Formula & Case & Theory & Remark & Result \\
\hline
(CH$_3$)$_3$CNH$_2$ on Rh(111) & - & optB88-vdW//rev-vdW-DF2 & the same calculation in rev-vdW-DF2 missed its lab check on binding energies & harmonic free energy of adsorption at 10 Pa (200 °C) -0.21 eV; harmonic free energy of adsorption at 10 Pa (300 °C) 0.05 eV; harmonic free energy of adsorption at 10 Pa (400 °C) 0.30 eV \\
clean Si(001)-(2×1) with one subsurface As atom just below the reaction site & reaction Si2H6(g) → Si2H5* + H* (dissociative adsorption) at the two atoms of one dimer (bare Si and bare Si), 2.36 nm² surface cell & r²SCAN+rVV10 & this method missed its lab check on barriers; a lower path may exist & activation barrier (from the adsorbed state) 0.48 eV; transition-state energy (relative to the separated reactants) -0.10 eV; reverse barrier 2.26 eV; overall barrier (largest rise from any state to a later one) 0.48 eV \\